Computed values

Q: What does HSE06+D3(BJ) give for C16H11ClO (space group P1) (remark: doubtful)?
A: The conduction-band effective mass is 5.54 m0.

Task: estimate the GGA-PBEsol result for lanthanum lutetium oxide (space group P3m1, No. 156) ((112̄0) biaxial strain, ε_∥ = +1.6%, ε_⊥ = 0).
Answer: conduction-band effective mass 1.05 m0